orthorhombic ordered TaW0.5Mo0.5S4 in Imm2, no. 44, bromine atom occupying a sulfur lattice site (Br_S) (site 4 of 4), 1 in 16; r²SCAN+D3(BJ); lattice constant a: 3.258 Å; lattice constant b: 24.41 Å; lattice constant c: 5.642 Å; mean distance from the doped site to its 3 nearest neighbours: 2.609 Å; change in volume per atom: 0.011 %
cubic V in Im-3m, no. 229, (001) surface, 8.9 Å film; DFT-LDA (remark: doubtful: it includes the strain energy of another functional's geometry); surface energy: 2.76 J/m2; vs measured: V (bcc, Im-3m): mean surface energy = 2.5 J/m²
tetragonal Pt2Pd in I4/mmm, no. 139, neutral platinum monovacancy (V_Pt), 27-atom cell; DFT (r2SCAN); density of states within about 0.4 eV of the Fermi level: 1.434 states/eV per atom
monoclinic YScO4 in Cm, no. 8, titanium atom occupying an yttrium lattice site (Ti_Y), 12.5% Ti; r²SCAN+rVV10; net spin moment of the cell: 1 μB; largest spin moment on one atom: 0.232 μB
tetragonal HfTaSi in P4/nmm, no. 129, (100) surface, 11.3 Å film; hybrid DFT (HSE06); work function: 4.27 eV
Mg3Pb4S7 in R-3m, neutral S vacancy (site 2 of 4), 42-atom cell; hybrid DFT (HSE06); calculated widest gap near the Fermi level: 0.575 eV; calculated gap between filled and empty levels: 0.575 eV
Sc2CoGa, film with its surfaces parallel to the (110) planes, about 9 Å thick, with Al for the outermost Ga; hybrid DFT (HSE06); calculated band gap: 0.00 eV
orthorhombic Cs2Li3GaO4 in Ibam, no. 72, nickel atom occupying a lithium lattice site (Ni_Li) (site 2 of 2), 1 in 12; GW (G₀W₀@HSE06); calculated widest gap near the Fermi level: 2.947 eV; calculated gap between filled and empty levels: 2.947 eV